With HSE06-D3(BJ)//r2SCAN+rVV10, we obtain for H2 adsorbed on methylated amorphous SiO2 model of SiOCH (2.8 × 10¹⁴ Si-CH3/cm², 1.4 × 10¹⁴ OH/cm²) following chemisorption by O-H* + MoOCl4 → O-MoOCl3* + HCl (cell footprint 1.45 nm²) (remark: not checked against measurements; one patch of a glass that a learned potential made; the reference surface relaxed to a lower form; the slab may have a lower form) a molecular ΔE_ads (negative for binding) of -0.10 eV.